We ran hybrid DFT (HSE06) on a neutral P-site vacancy (site 1 of 4) in Al3As2Ga3P4 (space group #156) (calculated in a cell of 48 atoms) and found that its calculated gap between filled and empty levels is 0.000 eV.

When a neutral Al-site vacancy (site 3 of 4) in Al4GaN6Sc (space group #156) (calculated in a cell of 36 atoms) is calculated with PBE0, the calculated gap between filled and empty levels is 1.878 eV, the net spin moment of the cell is 3 μB and the largest spin moment on one atom is 0.594 μB.

We ran SOGGA on a neutral Cl-site vacancy in Ca2Cl2NiO10Te4 (space group #2) (calculated in a cell of 38 atoms) and found that its calculated gap between filled and empty levels is 0.053 eV.

We ran DFT-PBEsol on In2Ga3As5 (space group Cm) and found that its calculated gap between filled and empty levels is 0.000 eV.

When a neutral Cd antisite on the Se site (next to 2 Cd and 4 Sn) in CdSe5Sn4 (space group #79) (calculated in a cell of 30 atoms) is calculated with vdW-DF-cx, the calculated gap between filled and empty levels is 0.000 eV.

We ran hybrid DFT (HSE06) on a Sn substitutional on In in InRu2Ta (space group #123) (1 out of 8) and found that its calculated gap between filled and empty levels is 0.000 eV.

We ran HSE06+D3(BJ) on a Ga substitutional on Sb (site 2 of 3) in SbTe (space group #164) (16.7% Ga-doped) and found that its calculated gap between filled and empty levels is 0.000 eV.

When a N substitutional on P in PTa (space group #109) (1 out of 18) is calculated with DFT (LDA), the calculated gap between filled and empty levels is 0.000 eV.